Q: What does r²SCAN+rVV10 give for a free-standing 2D crystal of Mo₂S₂SeTe (isotropic in-plane strain of +1.6%)?
A: The fraction of incident light absorbed by the unsupported film at 589 nm is 7.226 % and the fraction of incident light absorbed by the unsupported film at 193 nm is 12.93 %.

Q: What does evGW0@r²SCAN give for a sheet of Sn2SeTe?
A: The fraction of incident light absorbed by the unsupported film at 589 nm is 32.22 % and the fraction of incident light absorbed by the unsupported film at 193 nm is 8.983 %.